the third transition state in the aqueous cleavage of the Si-O bond of Si(OH)2F-OSi(OH)3 (a cluster model of SiO2) by HF with H3O⁺, 3 further explicit waters, etchant at 1 mol/L, its parts already together, associative path; at this point: Si-O breaks by B3LYP-D4/C-PCM -> length of the Si–O bond to the leaving group 2.579 Å, imag. freq. (abs. value) 69 cm^-1
the second transition state in the aqueous cleavage of the Si-O bond of Si(OH)2-O in the ring Si(OH)2O(SiH2O) (a cluster model of strained SiO2) by H3PO4, 3 further explicit waters, etchant at 1 mol/L, associative path; at this point: H transfer by B3LYP-D4/C-PCM (remark: a structure keeps a stray imaginary mode) -> length of the Si–O bond to the leaving group 1.792 Å, imag. freq. (abs. value) 430 cm^-1
the first transition state in the aqueous cleavage of the Si-O bond of Si(OH)3-OSiH3 (a cluster model of SiO2) by HF, 3 further explicit waters, etchant at 1 mol/L, associative path; at this point: Si-F forms and 2 H transfers by B3LYP-D4/C-PCM -> length of the Si–O bond to the leaving group 1.674 Å, imag. freq. (abs. value) 139 cm^-1, Si-F distance (forming bond) 2.078 Å, forming bond–leaving group bond angle 179 degrees
the first transition state in the aqueous cleavage of the Si-O bond of SiF3-OSiH3 (a cluster model of SiO2) by H3PO4, 3 further explicit waters, etchant at 1 mol/L, associative path; at this point: Si-O forms by B3LYP-D4/C-PCM -> length of the Si–O bond to the leaving group 1.601 Å, imag. freq. (abs. value) 149 cm^-1, Si-O distance (forming bond) 2.266 Å, forming bond–leaving group bond angle 82 degrees
gas-phase reaction Si(OCH3)3(CH2CH2CH3) + B(OH)(OSiH3)2 → Si(OCH3)2(CH2CH2CH3)(OB(OSiH3)2) + CH3OH, second reactant: a molecular model of boron's hydroxyl; surface modeled: silica by ωB97X-D3(BJ) -> internuclear separation of the reacting Si–O bond in the first reactant 1.64 Å, Mayer bond index for the Si-O bond that reacts in the first reactant 1.21, Hirshfeld charge of Si in the first reactant 0.51 e, H–O bond length (reacting bond, second reactant) 0.96 Å, Mayer bond order in reactant 2 of the H–O bond involved in the reaction 0.91
third transition state in the aqueous cleavage of the Si-O bond of SiF3-OPO(OH)2 (a cluster model of phosphosilicate glass) by F⁻, 3 further explicit waters, etchant at 1 mol/L, associative path; at this point: Si-F forms and H transfer by B3LYP-D4/C-PCM -> length of the Si–O bond to the leaving group 1.761 Å, imag. freq. (abs. value) 148 cm^-1, Si-F distance (forming bond) 2.295 Å, forming bond–leaving group bond angle 86 degrees
second intermediate in the aqueous cleavage of the Si-O bond of Si(OH)3-OHf(OH)3 (a cluster model of a silicate of Hf) by HF, 3 further explicit waters, etchant at 1 mol/L, associative path; at this point: adduct by B3LYP-D4/C-PCM -> length of the Si–O bond to the leaving group 1.803 Å, d(Si–F) of the new bond 1.722 Å, angle of the new bond relative to the bond to the leaving group 180 degrees
gaseous Si(OMe)3(OSiH3) by PBE0-D3(BJ) -> Si-O bond length (central atom to ligand) 1.622 Å, IAO charge on the central Si 1.83 e, q(Si) of the central atom from Bader analysis 3.28 e
second intermediate in the aqueous cleavage of the Si-O bond of Si(NH2)2(OH)-OSiH3 (a cluster model of silicon oxynitride) by water, 3 further explicit waters, in pure water, associative path; at this point: adduct by B3LYP-D4/C-PCM -> length of the Si–O bond to the leaving group 1.658 Å
the first transition state in the aqueous cleavage of the Si-O bond of Si(CH=CH2)(OH)2-OSiH3 (a cluster model of a low-k film or a silane's monolayer) by HF2⁻, 3 further explicit waters, etchant at 1 mol/L, associative path; at this point: Si-F forms by B3LYP-D4/C-PCM -> length of the Si–O bond to the leaving group 1.675 Å, imag. freq. (abs. value) 144 cm^-1, Si-F distance (forming bond) 2.240 Å, forming bond–leaving group bond angle 175 degrees
second transition state in the aqueous cleavage of the Si-O bond of Si(CH3)-O at a corner of the cage Si4O6, whose other corners bear H (a cluster model of a low-k organosilicate) by HF2⁻, 3 further explicit waters, etchant at 1 mol/L, associative path; at this point: Si-O breaks and 2 H transfers by B3LYP-D4/C-PCM -> length of the Si–O bond to the leaving group 2.146 Å, imag. freq. (abs. value) 140 cm^-1
the first transition state in the aqueous cleavage of the Si-O bond of Si(OH)3-OH by HF2⁻, 1 further explicit water, etchant at 1 mol/L, associative path; at this point: Si-F forms by B3LYP-D4/C-PCM -> length of the Si–O bond to the leaving group 1.689 Å, imag. freq. (abs. value) 136 cm^-1, Si-F distance (forming bond) 2.119 Å, forming bond–leaving group bond angle 178 degrees
fifth intermediate in the aqueous cleavage of the Si-O bond of SiF3-OPO(OH)2 (a cluster model of phosphosilicate glass) by HF2⁻, 3 further explicit waters, etchant at 1 mol/L, associative path; at this point: adduct by B3LYP-D4/C-PCM -> length of the Si–O bond to the leaving group 1.802 Å
TS2 for cleavage of the Si–O bond of the SiO2 model cluster Si(OH)3-OSiH3 by NH3 in water, 3 further explicit waters, etchant at 1 mol/L, associative path; at this point: Si-O breaks by B3LYP-D4/C-PCM -> length of the Si–O bond to the leaving group 2.583 Å, imag. freq. (abs. value) 132 cm^-1
second transition state in the aqueous cleavage of the Si-O bond of Si(OH)2-O in the ring Si(OH)2O(SiH2O)4 (a cluster model of SiO2) by acid hydrolysis with H3O⁺, 3 further explicit waters, etchant at 1 mol/L, associative path; at this point: H transfer by B3LYP-D4/C-PCM -> length of the Si–O bond to the leaving group 1.849 Å, imag. freq. (abs. value) 462 cm^-1
the second transition state in the aqueous cleavage of the Si-O bond of Si(OH)3-OSi(OH)3 (a cluster model of SiO2) by acid hydrolysis with H3O⁺, 1 further explicit water, etchant at 1 mol/L, associative path; at this point: Si-O breaks and H transfer by B3LYP-D4/C-PCM -> length of the Si–O bond to the leaving group 2.218 Å, imag. freq. (abs. value) 126 cm^-1